Simulation summary

At the LAK on r2SCAN geometries level, carbon-doped InAlP2 (P-4m2) containing 3.4×10²⁰ cm⁻³ of substitutional C_In (3.12% of that sublattice) (ordered alloy, charge-neutral dopants repeated periodically, cell at the pristine-host r2SCAN lattice, dopant site symmetry m (Cs), spin-orbit omitted) (remark: not checked against measurements; another form is close in energy, and other methods may prefer it) shows a calculated mean energy of the lowest minority-spin impurity band in the gap (above the valence band edge) of 1.61 eV, a calculated bottom of the lowest minority-spin impurity band in the gap (above the valence band edge) of 1.52 eV, a calculated top of the lowest minority-spin impurity band in the gap (above the valence band edge) of 1.64 eV, a filling of the lowest minority-spin impurity band in the gap of 0.0 %, a share on C of the lowest minority-spin impurity band in the gap of 37 % and a share on C's neighbors of the lowest minority-spin impurity band in the gap of 20 %.

At the TASK on r2SCAN geometries level, Si-doped cubic BN (F-43m) with 1.56% of the N sites substituted (1.3×10²¹ cm⁻³) (periodic doping, neutral charge state, lattice vectors held at pristine r2SCAN values, 3m symmetry at the dopant, SOC off) (remark: not checked against measurements; another form is close in energy, and other methods may prefer it) shows a calculated mean energy of the lowest minority-spin impurity band in the gap (above the valence band edge) of 1.81 eV, a calculated bottom of the lowest minority-spin impurity band in the gap (above the valence band edge) of 1.61 eV, a calculated top of the lowest minority-spin impurity band in the gap (above the valence band edge) of 2.04 eV, a filling of the lowest minority-spin impurity band in the gap of 100 %, a share on Si of the lowest minority-spin impurity band in the gap of 27 % and a share on Si's neighbors of the lowest minority-spin impurity band in the gap of 32 %.

At the r2SCAN level, R3m-phase InGaZnO4 doped on the Ga site at Se/(Se + Ga) = 11.1 at.% (1.4×10²¹ Se atoms/cm³) (layered Ga/Zn ordering, periodically repeated neutral impurities of C_s symmetry, r2SCAN lattice of the pure host crystal, spin-orbit coupling not included) (remark: not checked against measurements; another form is close in energy, and other methods may prefer it) shows a calculated mean energy of the lowest minority-spin impurity band in the gap (above the valence band edge) of 0.15 eV, a calculated bottom of the lowest minority-spin impurity band in the gap (above the valence band edge) of 0.02 eV, a calculated top of the lowest minority-spin impurity band in the gap (above the valence band edge) of 0.19 eV, a filling of the lowest minority-spin impurity band in the gap of 100 %, a share on Se of the lowest minority-spin impurity band in the gap of 14 % and a share on Se's neighbors of the lowest minority-spin impurity band in the gap of 52 %.

At the HSE06 on r2SCAN geometries level, heavily Tl-doped 4H-SiC (P6_3mc) with 6.25% substitution on the Si sublattice (3.0×10²¹ cm⁻³) (periodic supercell, dopant charge state q = 0, h site next to 4 C, undoped r2SCAN cell parameters, site point group 3m, SOC not included) (remark: not checked against measurements; another form is close in energy, and other methods may prefer it; the valence band edge is ill-defined) shows a calculated mean energy of the lowest minority-spin impurity band in the gap (above the valence band edge) of 0.10 eV, a calculated bottom of the lowest minority-spin impurity band in the gap (above the valence band edge) of -0.38 eV, a calculated top of the lowest minority-spin impurity band in the gap (above the valence band edge) of 1.42 eV, a filling of the lowest minority-spin impurity band in the gap of 89 %, a share on Tl of the lowest minority-spin impurity band in the gap of 19 % and a share on Tl's neighbors of the lowest minority-spin impurity band in the gap of 39 %.

According to r2SCAN, Cd-doped 4H-SiC (P6₃mc, 1.56% of C sites substituted, 7.6×10²⁰ cm⁻³) (periodic supercell, dopant charge state q = 0, h site next to 4 Si, undoped r2SCAN cell parameters, site point group 3m, SOC not included) (remark: not checked against measurements) has a calculated mean energy of the lowest minority-spin impurity band in the gap (above the valence band edge) of 1.75 eV, a calculated bottom of the lowest minority-spin impurity band in the gap (above the valence band edge) of 1.66 eV, a calculated top of the lowest minority-spin impurity band in the gap (above the valence band edge) of 1.80 eV, a filling of the lowest minority-spin impurity band in the gap of 100 %, a share on Cd of the lowest minority-spin impurity band in the gap of 27 % and a share on Cd's neighbors of the lowest minority-spin impurity band in the gap of 29 %.